Calculated properties

| compound | case | functional | remark | nuclear quadrupole interaction constant C_Q(¹¹⁵In) [MHz] |
|---|---|---|---|---|
| InGaZnO4 (amorphous, low density, 5.53 g/cm³) | In atom (bonded to 6 O; 3.96 Å from the defect) at interstitial H (charge -1; as H on metal; nearest metals Zn at 1.7 Å, In at 1.9 Å, Zn at 2.9 Å, In at 2.9 Å and In at 3.4 Å) | LAK on r²SCAN geometries | such values missed their lab check, which had only other elements; a learned potential made the glass; usually not the lowest form at this charge; the sign means little, as η is near 1 | -142 |